{"formula": "amorphous hydrogenated silicon carbonitride (a-SiCN:H) containing 21 at.% hydrogen (Si46N32C26H28 model)", "case": "reaction Si-C + HF → Si-F + H-C of one molecule with one Si-C bond, one typical bond, r(Si–C) = 1.91 Å, CN(attacked Si) = 2 N + 2 C, CN(leaving C) = 4 Si, θ at C = 98°, 118°, 137° relative to the bond", "xc": "rev-vdW-DF2 on r2SCAN+rVV10 geometries", "remark": "barely checked against measurements; the glass is a bond-switching model; this glass's gap and easiest reactions may be those of defects; probably about 0.2 eV too low, to judge by coupled cluster on molecules", "barrier height ΔE‡ relative to the infinitely separated molecule and glass [eV]": 0.87, "activation energy relative to the molecule's lowest-energy state next to the bond [eV]": 0.56}
{"formula": "(111)-oriented Si slab with one Si-H bond per top atom, to which 1.7 HCl per nm² is then added", "case": "recoil ejection of Cl from the surface, Cl knocked outward at 0° to the surface normal, starting 0.26 Å below the highest atom, 1 Cl-Si bond to the substrate, 1.15 nm² supercell at 0 K", "xc": "PBEsol on r2SCAN geometries", "remark": "the same calculation in r2SCAN missed its lab check on differences between elements' cohesive energies", "unrelaxed removal energy of neutral Cl (all atoms fixed) [eV]": 4.42}
{"formula": "borophosphosilicate glass with a 3:2:14 molar ratio of boron to phosphorus to silicon (model composition Si28B6P4O75)", "case": "reaction P-O + NH3 → P-NH2 + H-O of one molecule with one P-O bond, at one 1.58 Å bond picked for a low transition state and for a low product, with the attacked P bonded to 4 O, and the leaving O to 1 P and 1 Si at an angle of 122° to the bond", "xc": "r2SCAN+rVV10", "remark": "barely checked against measurements; the glass is a bond-switching model; probably about 0.2 eV too low, to judge by coupled cluster on molecules", "barrier height ΔE‡ relative to the infinitely separated molecule and glass [eV]": 0.96}
{"formula": "Mo(CH3)F5 adsorbed on Mo(111)", "xc": "rev-vdW-DF2", "shortest bond between an Mo atom of the adsorbate and an Mo atom of the surface [Å]": 2.90, "nearest-neighbour F_ads–Mo_surf distance [Å]": 2.04, "Mo–C bond length in the adsorbate [Å]": 2.16, "r_max(Mo–F), adsorbate-internal bonds [Å]": 2.19}
{"formula": "amorphous In-Ga-Zn-O (In:Ga:Zn = 1:4:1)", "case": "Zn atom (bonded to 4 O at 1.97 to 2.02 Å), pristine, quenched model 2", "xc": "LAK on r2SCAN geometries", "remark": "such values missed their lab check; a learned potential made the glass", "C_Q(⁶⁷Zn) [MHz]": 19.1}
{"formula": "OH-terminated α-cristobalite SiO2(101) bearing 4.9 single Si–OH groups per square nanometer", "case": "O atom (in C4H10AlO4; bonded to C and Al; accepting an H bond from O) of the adsorbed product of the step O-AlMe(OiPr)* + O3 → O-AlMe(OCMe2-OOOH)* (earlier: AlMe2(OiPr) monomer binds at O-H and loses Me as CH4), surface coverage 0.61 nm⁻²", "xc": "r2SCAN+rVV10", "remark": "the product may have lower forms", "O–C bond length [Å]": 1.40, "O–Al bond length [Å]": 1.76, "accepted H-bond length (H···acceptor, O donor) [Å]": 1.64, "height h above the top non-H atom of the adsorbate-free slab [Å]": 1.2}
{"formula": "e + NbS → Nb+ + S- + e (ion-pair production, gas phase)", "xc": "ωB97M-V//ωB97X-D3(BJ)", "remark": "not checked against measurements; unsure, as CCSD(T) disagrees; an atom's spin-orbit lowering may be too small", "thermochemical threshold at 0 K [eV]": 9.63}
{"formula": "tetragonal (P42/nmc) ZrO2 with Bi on 12.5% of the cation sites and compensating vacancies on 3.12% of the O sites", "case": "stress-free, one quasi-random Zr28Bi4O62 cell", "xc": "HSE", "remark": "not checked against measurements; the tetragonal cell is distorted, and is tetragonal only on average", "average high-frequency dielectric constant ε∞": 4.89}
{"formula": "CH3CCH2 adsorbate on Co(0001)", "xc": "rev-vdW-DF2", "remark": "this method missed its lab check; some starts fell apart, so it may be short-lived", "formation energy ΔEf with respect to gaseous CH4 and H2 [eV]": 2.30}
{"formula": "O at the coincidence boundary between Ru (0001) and WC-prototype TaN (0001) terminated by Ta", "case": "1.01 nm² of interface per solute atom, surface cell ratio 16:13, relative rotation 13.9°, residual TaN strain 2.2% / 2.2%", "xc": "r²SCAN", "remark": "this method missed its lab check; an idealized interface, with no sites tried inside the TaN; the host has moments that may be an artifact; the conductor would break within itself first", "Rice-Wang embrittlement energy per solute atom, signed negative for embrittlers and positive for cohesion enhancers, solute ending up on the Ru fracture surface [eV]": -0.45, "change in work of separation per unit area (solute on the Ru fracture surface) [J/m2]": -0.07}
{"formula": "gaseous Te(vinyl)2", "xc": "PBE0-D3(BJ)", "d(Te-C), centre to ligand [Å]": 2.088, "q_IAO of the central Te [e]": 0.40, "Q_Bader of the central Te [e]": 0.57}
{"formula": "polar Pca2₁ orthorhombic ZrO2", "case": "(111) film, +2% epitaxial strain", "xc": "LDA", "remark": "not checked against measurements", "a-axis length [Å]": 5.259, "b-axis lattice parameter [Å]": 5.056, "unit-cell edge c [Å]": 5.062}
{"formula": "free-standing (100) slab of polar orthorhombic (Pca21) Hf0.5Zr0.5O2 with 6 cation layers", "case": "Ps along c, interleaved Hf and Zr atomic layers, nothing adsorbed", "xc": "one-shot HSE06 on r2SCAN+rVV10 orbitals and geometries", "remark": "not checked against measurements", "surface energy per unit area (mean of both faces) [J/m2]": 1.45, "ΔE vs. bulk monoclinic (P21/c) [meV per cation]": 451.2, "relative energy of the parent bulk polymorph, referenced to bulk monoclinic P21/c [meV per cation]": 66.1}
{"formula": "Ga-Zn-O in the amorphous phase (Ga:Zn at. ratio 1:1)", "case": "O atom (neighbours Ga at 1.84 Å (which has 4 O), Zn at 1.90 Å (3 O), Zn at 1.93 Å (4 O); 2.9 Å from the defect) at an O vacancy (charge +1; the missing O was bonded to 1 Ga and 2 Zn; nearest metals Ga at 1.6 Å, Zn at 1.9 Å, Zn at 1.9 Å, Zn at 3.4 Å and Zn at 3.5 Å)", "xc": "r²SCAN", "remark": "not checked against measurements; a learned potential made the glass; this form is never the stable one in HSE06", "isotropic hyperfine interaction constant of the ¹⁷O nucleus [MHz]": -49.4, "principal ¹⁷O HFCC (smallest in magnitude) [MHz]": -43.3, "¹⁷O hyperfine principal value (intermediate in magnitude) [MHz]": -43.6, "principal ¹⁷O HFCC (largest in magnitude) [MHz]": -61.3}
{"formula": "copper on the Al sublattice at the Σ5 (210)[001] symmetric tilt grain boundary in L1₂-ordered Al3Sc", "case": "solute coverage 2.68 atoms/nm²", "xc": "LAK + Landauer transport", "remark": "the same calculation in r2SCAN missed its lab check on pure metals' clean boundaries; may not be converged", "ΔγGB (specific resistance change from the clean GB) [fΩ m²]": 0.66, "specific resistance [fΩ m²]": 2.22, "average electron reflection coefficient [%]": 56.1, "G/A (Landauer) [×10¹⁵ S/m²]": 0.2524}
{"formula": "clean NiAl(110) surface", "case": "surface Ni atom (bonded to 6 Al and 4 Ni, and to Si and I of the adsorbate; 0.1 Å above the adsorbate-free surface's top heavy atom) beside reacted SiI4 (split into Si (on Al and Ni) and 4 × I (on Al and Ni)), surface coverage 1.08 nm⁻²", "xc": "r2SCAN on r2SCAN+rVV10 geometries", "remark": "other products may be lower", "initial-state Bader charge of Ni (no core hole) [e]": -1.29, "net Bader charge of the core-ionized nickel atom, core-hole charge included [e]": -0.52}